Computed values

sodium cadmium tin sulfide (Na₂CdSnS₄) (space group I4̄), (100) facet, 9.7-Å-thick slab by sX-LDA -> computed smallest direct gap 2.587 eV
GaAl₅N₄P₂ (space group P3m1), arsenic substitutional on phosphorus (next to 4 Al), 1 in every 8 substituted by DFT (LDA) -> computed gap between filled and empty levels 0.000 eV